bare m-HfO2(001) surface, surface Hf atom (bonded to 6 O, and to Cl of the adsorbate; 1.1 Å below the adsorbate-free surface's top heavy atom) beside intact adsorbed HfCl4, surface coverage 0.95 nm⁻² by HSE06 ΔSCF on r²SCAN+rVV10 geometries (remark: its lab check passed, but had no case like this; the surface is metastable, as it has a lower form; partly dissociated, with a bond stretched by over 18%; a bond of the surface opens; less sure for a transition metal in a compound) → core-level Hf 4f7/2 binding-energy shift (relative to the substrate's own line) 0.16 eV